DFT results

With HSE06 hybrid DFT, we obtain for N on O's site next to Si on Hf's site in monoclinic HfO2 [P21/c] (remark: some electrons of N_O–Si_Hf(-2) may be the host's own) a total magnetic moment in charge state -2 of 1 μ_B.